Computed values

[vdW-DF] Pt5Ni3Ge2Si6 (Pm), +0.75% uniaxial strain along [100]: electronic DOS in a window of about ±0.4 eV centered on the Fermi energy = 0.302 states/eV per atom